DFT results

HfGeO4 (I4_1/amd)
functional: DFT-PBEsol
remark: without LO-TO splitting
highest optical phonon frequency at Γ: 892 cm^-1

BiInF6 (R-3)
functional: PET-MAD-S 1.6 (machine-learned potential)
remark: doubtful: it relaxed to a cell whose proportions differ from the given one's by over 8%; without LO-TO splitting
highest optical phonon frequency at Γ: 539 cm^-1

TaWCo4 (P63mc)
functional: PET-OMat-S (machine-learned potential)
remark: without LO-TO splitting
highest optical phonon frequency at Γ: 378 cm^-1

Ag5Cu2 (C2/m)
functional: DFT-PBEsol
remark: without LO-TO splitting
highest optical phonon frequency at Γ: 218 cm^-1

VNi5 (Cmmm)
functional: MEAM (force field)
remark: doubtful: it relaxed to a cell whose proportions differ from the given one's by over 8%; without LO-TO splitting
highest optical phonon frequency at Γ: 470 cm^-1

Sb3AsSe6 (P2_1/m)
functional: rVV10
remark: without LO-TO splitting
highest optical phonon frequency at Γ: 225 cm^-1

Sc2BiS (R-3m)
functional: MACE-MPA-0 (machine-learned potential)
remark: without LO-TO splitting
highest optical phonon frequency at Γ: 280 cm^-1

Hf4FePt (P4/mcc)
functional: DFT-PBEsol
remark: without LO-TO splitting
highest optical phonon frequency at Γ: 286 cm^-1

IrCo3Ni (R3m)
functional: MACE-MPA-0 (machine-learned potential)
remark: without LO-TO splitting
highest optical phonon frequency at Γ: 228 cm^-1

Ni2ZrGe2 (I4/mmm)
functional: DFT-PBEsol
remark: without LO-TO splitting
highest optical phonon frequency at Γ: 304 cm^-1

MgMnF4 (C2/c)
functional: DFT-PBEsol
remark: without LO-TO splitting
highest optical phonon frequency at Γ: 470 cm^-1

Ni3Cu2Al5 (Cmmm)
functional: PET-OMat-S (machine-learned potential)
remark: without LO-TO splitting
highest optical phonon frequency at Γ: 335 cm^-1

La3Cu2Zn (P4/mmm)
functional: DFT-PBEsol
remark: without LO-TO splitting
highest optical phonon frequency at Γ: 127 cm^-1

FeRh4Si2 (R-3m)
functional: DFT-PBEsol
remark: without LO-TO splitting
highest optical phonon frequency at Γ: 339 cm^-1

ZrPdSn (P6_3/mmc)
functional: SevenNet-0 (machine-learned potential)
remark: without LO-TO splitting
highest optical phonon frequency at Γ: 172 cm^-1

Rb2CdF4 (I4/mmm)
functional: PET-MAD-S 1.6 (machine-learned potential)
remark: without LO-TO splitting
highest optical phonon frequency at Γ: 437 cm^-1

Pd4Bi3 (I4/mmm)
functional: MACE-MPA-0 (machine-learned potential)
remark: without LO-TO splitting
highest optical phonon frequency at Γ: 119 cm^-1

KBaSb (F-43m)
functional: PET-MAD-S 1.6 (machine-learned potential)
remark: without LO-TO splitting
highest optical phonon frequency at Γ: 123 cm^-1

Hf10Ga6C (P-31m)
functional: DFT-PBEsol
remark: without LO-TO splitting
highest optical phonon frequency at Γ: 537 cm^-1

SrRuPF (P4/nmm)
functional: PET-MAD-S 1.6 (machine-learned potential)
remark: without LO-TO splitting
highest optical phonon frequency at Γ: 386 cm^-1

W6Mo (C2/m)
functional: EAM (force field)
remark: without LO-TO splitting
highest optical phonon frequency at Γ: 255 cm^-1

Pd5Ni (R32)
functional: MACE-MPA-0 (machine-learned potential)
remark: without LO-TO splitting
highest optical phonon frequency at Γ: 211 cm^-1

BaMnN3 (Cmcm)
functional: DFT (r2SCAN)
remark: without LO-TO splitting
highest optical phonon frequency at Γ: 1327 cm^-1

SrRhSn (P4/nmm)
functional: DFT-PBEsol
remark: without LO-TO splitting
highest optical phonon frequency at Γ: 195 cm^-1